Simulation summary

crystal	symmetry	case	functional	remark	result
the aqueous cleavage of the Si-O bond of Si(OH)3-OAl(OH)2(H2O) (a cluster model of a silicate of Al) by OH⁻	-	3 further explicit waters, etchant at 1 mol/L, associative path	ωB97M-V/SMD//B3LYP-D4	this method missed its lab check; includes the metal's uptake of water; the metal may hold too few waters; forms with a further bridge, which can be much lower, were left out	ΔEel(separated reactants → reactant complex) -161.7 kJ mol⁻¹; electronic energy of TS1 (Si–O bond formation and 2 H transfers) relative to the separated reactants -49.1 kJ mol⁻¹; relative electronic energy of the adduct intermediate (separated reactants set to zero) -107.1 kJ mol⁻¹; ΔE(TS2, Si–O cleavage) relative to separated reactants -101.2 kJ mol⁻¹; ΔE_elec of the product complex vs. separated reactants -140.5 kJ mol⁻¹
exchange reaction TiBr4(g) + SiH2Cl2(g) → TiHBr3(g) + SiHBrCl2(g)	-	-	transition-state theory with Eckart tunneling on PBE0-D3(BJ)//ωB97X-D3(BJ)	not checked against measurements; part of the path wasn't followed, so the barrier may be higher	common logarithm of the high-pressure limiting rate coefficient in cm³ molecule⁻¹ s⁻¹ at 100 °C -28.1; common logarithm of the high-pressure limiting rate coefficient in cm³ molecule⁻¹ s⁻¹ at 200 °C -25.3; common logarithm of the high-pressure limiting rate coefficient in cm³ molecule⁻¹ s⁻¹ at 300 °C -23.4; common logarithm of the high-pressure limiting rate coefficient in cm³ molecule⁻¹ s⁻¹ at 400 °C -22.1
the gas-phase ion-pair formation e⁻ + GaMe2Cl → GaMeCl⁺ + CH3⁻ + e⁻	-	-	CCSD(T)//ωB97X-D3(BJ)	not checked against measurements	0 K thermochemical limit for the reaction 10.17 eV
the gas-phase reaction SnMe3(NEt2) → SnMe3(NHEt) + C2H4	-	-	transition-state theory on ωB97M-V//PBE0-D3(BJ)	not checked against measurements	common logarithm of the unimolecular rate coefficient in the high-pressure limit (s⁻¹), 200 °C -14.6; common logarithm of the unimolecular rate coefficient in the high-pressure limit (s⁻¹), 300 °C -9.7; common logarithm of the unimolecular rate coefficient in the high-pressure limit (s⁻¹), 400 °C -6.3
Al(CH3) adsorbed on (111)-oriented, Al/Sc-terminated Al3Sc after predeposition of 13.8 Al atoms per nm²	-	supercell area of 1.16 nm²	rev-vdW-DF2	-	shortest Al(adsorbate)–Al(surface) bond length 2.60 Å; Al-C bond length of the adsorbed species 1.97 Å; C-H bond length of the adsorbed species 1.10 Å
SiOCH, modeled as methylated amorphous SiO2 with 2.8 Si-CH3 and 1.4 OH per nm²	-	reaction O-H* + Hf(NEtMe)4 → O-Hf(NEtMe)3* + HNEtMe (Hf(NEtMe)4 = tetrakis(ethylmethylamido)hafnium), surface cell area 1.45 nm²	r2SCAN+rVV10	not checked against measurements; one patch of a glass that a learned potential made; the slab may have a lower form	energy change of reaction from isolated reactants to adsorbed products -2.46 eV; reaction energy from the separated reactants to the separated products -1.43 eV; energy of the separated products relative to the separated reactants, with surface annealing -1.57 eV; desorption energy of the gaseous by-product 1.04 eV
amorphous In-Ga oxide (In:Ga = 3:1)	-	In atom (bonded to 6 O; 2.78 Å from the defect) at an O vacancy holding one H (charge +1; as H on metal; the missing O was bonded to 3 In and 1 Ga; nearest metals Ga at 1.8 Å, In at 2.3 Å, In at 2.4 Å, In at 2.8 Å and In at 3.7 Å)	DFT-r2SCAN	such values missed their lab check, which had only other elements; a learned potential made the glass	¹¹⁵In quadrupolar coupling constant C_Q -349 MHz; quadrupole asymmetry parameter η 0.86
layer of atomic O on the Al-terminated Al3Ta(110) surface	-	10.0 O/nm²	r2SCAN+rVV10 on rescaled rev-vdW-DF2 geometries	the same calculation in rev-vdW-DF2 missed its lab check on pure metals; metastable, as a structure with one of the layer's atoms under the surface lies lower	mean adsorption energy per O atom (O taken from gaseous H2O minus H2, negative if exothermic) -1.66 eV
the bcc W(110) / 7 Cl atoms per nm² / fcc Cu(111) junction	-	listed from the bottom up, matched at 14:18 surface cells, strained by up to 1.3%, each crystal's close-packed rows turned from the last one's by 6°	RPBE	the same calculation in r2SCAN missed its lab check; an idealized interface; the parted faces rebuild	work of separation at the weakest cut 0.33 J m-2
interstitial carbon close to the interface of SiO2 with the (11-20) face of 4H-SiC	-	0.9 Å from interface 1 in the amorphous SiO2 layer, with 1 C and 2 Si nearest neighbors at charge +2 versus 1 C and 2 Si at charge -2	TASK	one site in one model; includes a wider rearrangement of the stack; the defect moves or rebonds away from this site; not converged with the cell's size; the same calculation in HSE06 missed its lab check	spacing of the (q/q−1) and (q+1/q) charge transition levels, U_eff = ε(q/q−1) − ε(q+1/q), at q = -1 0.57 eV
InGaZnO4 in a low-density amorphous state at 5.24 g/cm³	-	In atom (bonded to 4 O; 3.73 Å from the defect) at an O vacancy holding one H (charge +1; as H on metal; the missing O was bonded to 1 In and 2 Zn; nearest metals In at 1.9 Å, Zn at 2.2 Å, Zn at 2.3 Å, Zn at 3.3 Å and In at 4.1 Å)	LAK on r2SCAN geometries	such values missed their lab check, which had only other elements; a learned potential made the glass; includes a lasting rearrangement of the glass	¹¹⁵In quadrupolar coupling constant C_Q -204 MHz
tetragonal PbTiO3	P4mm	Sn on Pb's site	DD-RSH-CAM	-	most positive stable charge 2 e; lowest stable net charge 0.00 e
reaction CH3C(O)CHC(CH2)O* + O* → CH2C(O)CHC(CH2)O* + OH* on the Ru(10-11) surface	-	-	harmonic transition-state theory on optB88-vdW//rev-vdW-DF2	the same calculation in rev-vdW-DF2 missed its lab check on barriers	log10(kf/s⁻¹) at 200 °C, per site at unit coverages 2.1; log10(kf/s⁻¹) at 300 °C, per site at unit coverages 3.9; log10(kf/s⁻¹) at 400 °C, per site at unit coverages 5.3; log10 of the backward rate constant in site⁻¹ s⁻¹ at 300 °C and unit coverages 5.2
adsorbed SiClN(CH3)2 on the Mo–Si-terminated t-MoSi2(110) surface (t = tetragonal)	-	-	rev-vdW-DF2	-	minimum adsorbate–surface N–Mo distance 2.38 Å; shortest Si(adsorbate)–Si(surface) bond length 2.29 Å; minimum adsorbate–surface Si–Mo distance 2.86 Å; C-N bond length of the adsorbed species 1.48 Å; N-Si bond length of the adsorbed species 1.82 Å; Si-Cl bond length of the adsorbed species 2.12 Å
gas-phase ion-pair formation e⁻ + AlMe(NH2)2 → Al(NH2)2⁺ + CH3⁻ + e⁻	-	-	r2SCAN-D4//ωB97X-D3(BJ)	not checked against measurements	0 K thermochemical limit for the reaction 10.24 eV
aqueous cleavage of the Al-O bond of [Al(OH)3-OSi(OH)3]⁻ (a cluster model of a silicate of Al) by HF with H3O⁺	-	microsolvated by 3 additional H2O, c(preassociated etchant) = 1 mol/L, entering ligand first adds to the metal center	PBE0-D3(BJ)/SMD//B3LYP-D4	this method missed its lab check; the metal has fewer neighbors than in many solids, so may react far more easily than its film; the metal may hold too few waters; ωB97M-V's barriers on metals are below measured ones; forms with a further bridge, which can be much lower, were left out	Gibbs energy of activation at 25 °C taken as the largest increase from the reactants or any preceding minimum 48.4 kJ mol⁻¹; decadic logarithm of the Eyring–Polanyi rate per bond in s⁻¹ at 25 °C with the pre-formed etchant complex at 1 mol dm⁻³ 4.3